{"compound": "C2 N4 Si1", "space_group": "Pn-3m, cubic", "system": "Be-on-C substitution (Be_{C}), 1 in 16", "method": "revPBE0", "calculated gap between the highest occupied and lowest unoccupied levels [eV]": 1.904, "cell spin magnetic moment [μB]": 2, "largest single-site spin moment (m_max) [μB]": 0.664}
{"compound": "Bi1 I2 O2 Y1", "system": "Br-on-I substitution (Br_{I}) (next to 1 Bi, 4 I, 4 O and 4 Y) in a sheet, 1 in 8", "method": "HISS", "calculated widest gap in the density of states around E_F [eV]": 3.024, "calculated gap between the highest occupied and lowest unoccupied levels [eV]": 3.024}
{"compound": "TaMoSe3Te", "system": "sheet", "method": "DFT-HSE06", "E_vac − E_CBM [eV]": 5.04}
{"compound": "Ca2 Pd2 Sr1", "space_group": "P4/mbm, tetragonal", "system": "neutral Sr-site vacancy (V_{Sr}), 30-atom cell", "method": "DFT-r2SCAN", "DOS within ~0.4 eV of E_F [states/eV per atom]": 0.437}
{"compound": "Cu1 O4 Sn3", "space_group": "I4mm, tetragonal", "method": "DFT (LDA)", "magnetization M [μB/atom]": 0.00}
{"compound": "YbF3", "space_group": "Pnma", "system": "Br substituting for F (2-fold site), 1 in 24", "method": "DFT-PBEsol", "remark": "doubtful: a label or description may not fit the structure that was computed", "average nearest-neighbor distance at the 2-coordinate dopant site [Å]": 2.600}
{"compound": "Pt7Pd2", "space_group": "P-31m", "system": "(0001) surface, 6.8 Å film", "method": "WC", "DOS within ~0.2 eV of E_F [states/eV per atom]": 2.412}
{"compound": "Bi1 Cs1 Rb1 Tl1", "space_group": "Imm2, orthorhombic", "system": "(010) face, 9.4 Å film", "method": "DFT-r2SCAN", "ionisation energy [eV]": 2.24}
{"compound": "VSi2O6", "space_group": "C2/c", "system": "(001) surface, 5.0 Å film", "method": "DFT-PBEsol", "surface energy σ [J/m2]": 1.48}
{"compound": "CdI2", "system": "Te substituting for I in a sheet, 1 in 24", "method": "HISS", "ionisation energy [eV]": 6.97}
{"compound": "Ca4Mg3", "space_group": "R-3", "system": "(10-10) surface, 8.6 Å film", "method": "DFT-PBEsol", "DOS within ~0.2 eV of E_F [states/eV per atom]": 1.007}
{"compound": "Au1 Bi1 Sn2", "space_group": "R-3m, rhombohedral", "system": "(11-20) face, 4.2 Å film", "method": "DFT-PBEsol", "surface energy σ [J/m2]": 0.47}
{"compound": "Co9 Ir5", "space_group": "P3m1, trigonal", "method": "OFR2", "DOS within ~0.4 eV of E_F [states/eV per atom]": 1.146, "spin polarisation of the electronic states near the Fermi level [%]": -11.70, "largest single-site spin moment (m_max) [μB]": 1.771}
{"compound": "Ca2 H6 Ru1", "space_group": "Fm-3m, cubic", "system": "(111) face, 16.4 Å film", "method": "MACE-MPA-0 (machine-learned potential)", "surface energy σ [J/m2]": 0.58}
{"compound": "Co1 I3", "space_group": "R-3, rhombohedral", "system": "nanosheet, 3 layers", "method": "rVV10", "remark": "doubtful", "direction-averaged hole mass m_h (harmonic mean) [mₑ]": 4.027}
{"compound": "Al2 Cu1 Se4", "space_group": "I-42m, tetragonal", "method": "DFT (LDA)", "remark": "doubtful: it includes the strain energy of another functional's geometry", "formation energy per atom [eV per atom]": -0.59}
{"compound": "Zr2TiSnO8", "space_group": "Pmma", "method": "DFT-PBEsol", "m_e* [mₑ]": 0.93}
{"compound": "Na1 S2 Zr1", "space_group": "R-3m, rhombohedral", "system": "(11-20) face, 3.6 Å film", "method": "DFT-r2SCAN", "DOS within ~0.2 eV of E_F [states/eV per atom]": 0.897}
{"compound": "As3 Cu1 Ge2", "space_group": "Imm2, orthorhombic", "system": "(010) face, 5.9 Å film", "method": "DFT-r2SCAN", "E_vac − E_F [eV]": 5.01}
{"compound": "Ag1 S6 Ti3", "space_group": "R-3, rhombohedral", "system": "(11-20) face, 8.8 Å film", "method": "DFT (LDA)", "E_vac − E_F [eV]": 5.45}
{"compound": "Al6 Co3 Ni2 Rh1", "space_group": "C2/m, monoclinic", "method": "DFT-HSE06", "magnetization M [μB/atom]": 0.31}
{"compound": "Al2 Ga1 P2 Sb1", "space_group": "I-4m2, tetragonal", "system": "(100) face, 4.0 Å film", "method": "DFT-PBEsol", "ionisation energy [eV]": 4.87}
{"compound": "Ag1 Al5 Ti4", "space_group": "P4/mmm, tetragonal", "method": "PET-MAD-S 1.6 (machine-learned potential)", "modulus of rigidity (Hill average) [GPa]": 57.55, "Young's modulus E in the Hill approximation [GPa]": 146.4, "elastic stiffness coefficient c11 [GPa]": 202.8, "elastic stiffness coefficient c12 [GPa]": 34.92, "elastic stiffness coefficient c13 [GPa]": 83.13, "elastic stiffness coefficient c33 [GPa]": 156.3}
{"compound": "Cd1 Hg2 Se2 Te1", "space_group": "Cmc2₁, orthorhombic", "system": "(110) face, 6.6 Å film", "method": "Stillinger-Weber (force field)", "surface energy σ [J/m2]": 0.57}
{"compound": "Mo2 S2 Se1 Te1", "space_group": "C2/m, monoclinic", "system": "nanosheet, 3 layers", "method": "rVV10", "calculated band gap E_g [eV]": 0.67}
{"compound": "Ag2 Cu3", "space_group": "P4/mmm, tetragonal", "system": "(100) face, 9.7 Å film", "method": "DFT-PBEsol", "surface energy σ [J/m2]": 1.48}
{"compound": "K1 O8 S2 V1", "space_group": "R-3, rhombohedral", "system": "F-on-O substitution (F_{O}) (4-fold site), 1 in 32", "method": "LDA+U", "cell spin magnetic moment [μB]": 9, "largest single-site spin moment (m_max) [μB]": 2.174}
{"compound": "Cs3CoCl5", "space_group": "I4/mcm", "system": "neutral Cl interstitial, 36-atom cell", "method": "DFT-r2SCAN", "maximum atomic displacement in the host lattice [Å]": 1.435}
{"compound": "Rb2NaTlF6", "space_group": "Fm-3m", "system": "neutral Tl vacancy, 40-atom cell, from the pure elements", "method": "DFT-r2SCAN", "remark": "doubtful: the cell's symmetry or starting geometry may have kept it from a lower structure", "ΔE_f [eV]": 11.18}
{"compound": "RbNbI6", "space_group": "R-3", "method": "DFT-PBEsol", "theoretical density [g/cm3]": 5.033, "mean NN distance [Å]": 2.884, "a-axis lattice constant [Å]": 10.66, "c [Å]": 9.445, "average I nearest-neighbor distance [Å]": 2.745}
{"compound": "Al1 In5 P4 Sb2", "space_group": "Pmm2, orthorhombic", "system": "neutral Sb-on-In antisite (Sb_{In}) (next to 2 P and 2 Sb), 24-atom cell, from the pure elements", "method": "PET-OMat-S (machine-learned potential)", "ΔE_f [eV]": 1.30}
{"compound": "O15 Sb2 Sr5 Ta2", "space_group": "P3m1, trigonal", "method": "DFT-HSE06", "theoretical density [g/cm3]": 6.659, "mean NN distance [Å]": 2.050, "a-axis lattice constant [Å]": 5.653, "c [Å]": 11.57, "average distance between Ta and its 3 nearest neighbours [Å]": 1.897, "average distance between Sb and its 3 nearest neighbours [Å]": 1.917}